DFT results

DFT (r2SCAN) gives the S_{F} defect in α-aluminum fluoride in No. 167 (remark: this charge state isn't settled) a S site-projected magnetic moment inside the PAW augmentation sphere, defect charge +4 of 0.51 μ_B, a S site-projected magnetic moment inside the PAW augmentation sphere, defect charge +2 of 0.53 μ_B and a S site-projected magnetic moment inside the PAW augmentation sphere, defect charge 0 of 0.56 μ_B.
DFT (r2SCAN) gives off-center H_Al in tetragonal Al3Nb (niobium trialuminide) in No. 139 (Al 4d site, D0_22 structure) a relaxation volume V_rel calculated with a supercell of 256 lattice sites of -1.6 Å3, a d_min(defect–Nb) of 1.84 Å, an off-center displacement of the H defect atom of 1.25 Å and a Q_Bader(H), defect atom of -0.74 e.
ωB97M-V/SMD//B3LYP-D4 gives the Ge–H oxidation reaction between the germanium model cluster GeH(GeH3)2-H and H2O2 in water (no further explicit waters, etchant at 1 mol/L, one-step oxidation) (remark: this method missed its lab check; a closed shell was kept, though an open one is lower; B3LYP-D4 and ωB97M-V disagree, so the saddle may be misplaced; probably too high, as this functional overestimates saddles with a long O-O bond; ωB97M-V's barriers for Ge and SiGe are far above those from measured etch rates) a gas-phase electronic contribution to ΔG‡ at 25 °C of 146.1 kJ/mol, an implicit solvation term in ΔG‡ (25 °C) of -8.7 kJ/mol, a zero-point correction to the Gibbs free energy barrier at 25 °C of -9.1 kJ/mol, a finite-temperature enthalpy correction to the Gibbs free energy barrier (without ZPVE) at 25 °C of 4.1 kJ/mol and an entropy term (-TΔS) of the free energy barrier at 25 °C of 30.2 kJ/mol.
LAK on r²SCAN geometries gives an O atom (bonded to 1 In, 1 Ga and 1 Zn; 2.60 Å from the defect) at interstitial H (charge -1; as H on metal; nearest metals Zn at 1.8 Å, In at 1.9 Å, Zn at 2.7 Å, Ga at 2.7 Å and In at 2.8 Å) in low-density non-crystalline InGaZnO4 (mass density 5.24 g/cm³) (remark: such values missed their lab check; a learned potential made the glass; usually not the lowest form at this charge; includes a lasting rearrangement of the glass) an oxygen-17 quadrupolar coupling C_Q of 4.95 MHz.